First-principles data

| compound | symmetry | system | functional | 3rd-order/2nd-order force ratio in percent for thermal displacements with classical statistics | percent of heat-carrying phonon scattering due to four-phonon processes | percentage contribution of tunneling to thermal conductivity |
|---|---|---|---|---|---|---|
| Ru7Co | P-6m2, hexagonal | temperature: 600 K | r²SCAN | 18 | 26 | 3 |